Simulation summary

| Compound | Symmetry | Method | Theoretical E$_{gap}$ [eV] |
|---|---|---|---|
| cubic LiPa$_{3}$O$_{8}$ | Pm$\bar{3}$m | HSE06 | 4.1 |
| SrCa3Sn4O12 | Pm | HSE06 | 4.0 |